Crystal & Symmetry & Method & Mean density of states in a window of roughly ±0.2 eV centred on E$_{F}$ [states/eV per atom] & Average Fermi velocity [10⁵ m/s] \\
\hline
TaAs & P6$_{3}$/mmc & r²SCAN & 0.315 & 4.025 \\